Calculated properties

Q: What does r2SCAN+rVV10 with HSE06 band edges give for a native Se interstitial in tetragonal CdZnSe2 (space group I-42d) (Δμ at the growth limit of lowest defect ΔHf)?
A: The defect formation energy at the valence band maximum (q = +2) is 1.34 eV, the defect formation energy at the valence band maximum (q = +1) is 1.49 eV and the defect formation energy at the valence band maximum (q = 0) is 1.86 eV.

Task: estimate the r2SCAN result for a neutral missing La atom in hexagonal La2Zn6Ge3 (space group P-62m) (La-rich limit).
Answer: unrelaxed E_form 3.82 eV

Task: estimate the HSE06 result for a beryllium–oxygen divacancy in wurtzite BeO (space group P63mc) (remark: v_Be–v_O(-4) is lower with its parts further apart; v_Be–v_O(-4) may not be converged; some electrons of v_O(-4) may be the host's own; v_O(-4) has rearranged away from the named sites; v_O(-4) may not be converged; the host may rearrange around v_O(-4)).
Answer: complex binding energy for Fermi level at the conduction band minimum (energy released on pairing) -3.20 eV

Task: estimate the r2SCAN+rVV10 result for a (112)-oriented surface of tetragonal BiOS (space group I4/mmm) (outermost layer Bi, subsurface S).
Answer: out-of-plane displacement of outer bismuth atoms (positive away from the slab centre) -0.40 Å

Task: estimate the r2SCAN result for Cl substituting for C paired with a missing C atom in 4H-SiC.
Answer: minimum energy found with respect to the nearest pair for charge +3 and defect–defect distance 4.35 Å 1.35 eV and minimum energy found with respect to the nearest pair for charge +3 and defect–defect distance 4.36 Å 1.45 eV

Q: What does HSE06 give for a (110)-oriented surface of orthorhombic MgZn2S3 (space group Cmc21) (outermost layer MgZnS2, subsurface MgZnS2, from the bulk band edges)?
A: The E_vac − E_VBM is 6.8 eV.

Q: What does r2SCAN give for trigonal BaZnO2 (space group P3121)?
A: The shortest Zn–O bond length is 1.92 Å and the shortest Ba–O bond length is 2.66 Å.

Q: What does r2SCAN+rVV10 give for the (100) surface of CrO2F2 (space group P21/c) (ending in F over F and Cr)?
A: The out-of-plane displacement of outer fluorine atoms (positive away from the slab centre) is 0.34 Å.